Compound; System; Functional; Remark; Initial-state O 1s core-level binding energy shift relative to the O average in the defect-free film [eV]; Initial-state O 1s core-level binding energy shift relative to the same atom in the defect-free structure [eV]
amorphous InGaZnO4 quenched at 270 K/ps; "O atom (bonded to 2 In and 2 Ga; 3.92 Å from the defect) at an O vacancy (charge 0; the missing O was bonded to 1 In, 2 Ga and 1 Zn; nearest metals In at 1.2 Å, Ga at 1.7 Å, Ga at 2.3 Å, Zn at 2.6 Å and In at 3.6 Å)"; r²SCAN; "not checked against measurements; a learned potential made the glass; with the core hole its sign may differ"; 1.00; 0.41